Calculations on Re diffusion via vacancies in TiSi$_2$ (Cmcm, orthorhombic) (on the Ti site, paired with a V_Ti, axes a < c < b) with PBEsol on r2SCAN geometries (remark: not checked against measurements) yield a solute-vacancy binding energy (positive if they attract) of 0.38 eV.